| Compound | System | Theory | Remark | B 1s core-level binding energy (CLBE, from the surface's pre-adsorption vacuum level, aligned to one measured peak) [eV] |
|---|---|---|---|---|
| OSiMe3- and OH-terminated amorphous SiO<sub>2</sub> (2.1 and 2.1 per nm², respectively) | B atom (in BCl2; bonded to 2 Cl, and to C of the surface) of reacted BCl3 (split into CH3BCl2 (with CH3 from the slab, with no bond to the surface) and Cl (on Si)), adsorbate coverage of 0.69 per nm² | PBEsol ΔSCF on r2SCAN+rVV10 geometries | its lab check passed, but had no case like this; one small patch, and a learned potential made the glass; the surface is metastable, as it has a lower form; other products may be lower | 197.50 |